The reaction SiHCl* → SiCl* + H* (decomposition of an adsorbed fragment; the group's H moves to a surface Ge atom that is bonded to its site) bridging neighbouring atoms of two dimers in one row (Ge and Ge) on otherwise clean 1 ML Ge/Si(001)-(2×1) (2.36 nm² simulation cell) was studied in r2SCAN+rVV10, where its R(H-Ge) in the transition-state geometry, new bond equals 1.69 Å, its R(Si-H) in the transition-state geometry, bond broken equals 2.04 Å and its lower bound on the size of the imaginary frequency along the reaction coordinate at the TS equals 516 cm^-1.

The reaction PH2* → PH* + H* (decomposition of an adsorbed fragment; the group's H moves to a surface Ge atom that is bonded to its site, and its P atom bonds to a surface Ge atom that is bonded to its site) at neighbouring atoms of two dimers in one row (Ge-PH2 and Ge-H) on otherwise unpassivated Ge(001)-(2×1) (2.56 nm² simulation cell) was studied in r2SCAN+rVV10, where its R(H-Ge) in the transition-state geometry, new bond equals 1.63 Å, its R(P-Ge) in the transition-state geometry, new bond equals 2.66 Å, its R(P-H) in the transition-state geometry, bond broken equals 1.95 Å and its lower bound on the size of the imaginary frequency along the reaction coordinate at the TS equals 583 cm^-1.